Within r2SCAN+rVV10 and r2SCAN, ordered Ga0.875Al0.125Sb (F-43m, #216) is found to have a largest shear thickness coupling k2 of 0.7 %, a largest clamped film e31f of 0.20 C/m² and a largest harvesting figure of 0.3 GPa.